Mg3STe2 in Imm2 | DFT (r2SCAN) | calculated electronic band gap 2.59 eV
ZrRh3B in Pm-3m | hybrid DFT (HSE06) | calculated electronic band gap 0.00 eV
Ga2In2STe3 in Cmcm, #63 | DFT (r2SCAN) | calculated electronic band gap 0.16 eV
Ac2HfN2O2 in I4/mmm, #139 | DFT (PBEsol) | calculated electronic band gap 1.02 eV
CaCoF5 in C2/m, #12, -2% biaxial strain parallel to (001) | DFT (r2SCAN) | calculated electronic band gap 1.23 eV
CO2 in P42/mnm, #136, at 2 GPa | HSE06+D3 | calculated electronic band gap 8.42 eV
BaCaN4 in C2, #5, strained +4.5% in shear between [001] and [010] | hybrid DFT (HSE06) | calculated electronic band gap 0.00 eV
Hg2Pb2Se5Sn in R3m, #160 | DFT (r2SCAN) | calculated electronic band gap 0.00 eV
Ba3N2OZn in P4/mmm, #123 | hybrid DFT (HSE06) | calculated electronic band gap 1.33 eV
N2O5Zr4 in I4cm, #108, -1% biaxial strain parallel to (110) | DD-r2SCANH | calculated electronic band gap 3.95 eV
MoCo3 in P-6m2 | r2SCAN+SOC | calculated electronic band gap 0.00 eV
LaPdSi2 in Cmcm, #63, +2.25% biaxial strain parallel to (001) | hybrid DFT (HSE06) | calculated electronic band gap 0.00 eV